Computed values

Within PET-OMat-S (machine-learned potential), neutral copper on the magnesium site in MgAu₅Cu₄ in P4/mmm, #123 (40-atom cell, from the pure elements) is found to have an E_form of 1.2 eV.
Within r²SCAN, a substitutional silicon impurity at the bismuth site in Ni₂In₂Bi in P3m1, #156 (1 in 6) is found to have a density of states within about 0.4 eV of the Fermi energy of 0.438 states/eV per atom.
Within rev-vdW-DF2, a neutral vacant sulfur site (site 6 of 8) in TaWV₂S₈ in P3m1, #156 (36-atom cell, from the pure elements) is found to have an E_form of 1.5 eV.
Within r²SCAN, LaZrNi₂Ge₂ in P-3m1, #164 is found to have a formation energy per atom of -0.8 eV per atom.